- AlMe2Cl adsorbed on Si(100)-(2×1), with one Cl on each dimer atom, coverage 0.85 per nm², intact: HSE06-D3//r²SCAN+rVV10 (remark: not checked against measurements; counts from the monomer, though the vapour can be largely dimers; at best metastable, as a reacted form is lower in r2SCAN+rVV10) binding energy to the surface (negative if bound) -0.46 eV
- acetylacetone (enol) adsorbed on amorphous SiO2 with 4.1 F per nm², coverage 0.69 per nm², intact: rev-vdW-DF2//r²SCAN+rVV10 (remark: not checked against measurements; one small patch, and a learned potential made the glass; the surface is metastable, as it has a lower form) binding energy to the surface (negative if bound) -0.68 eV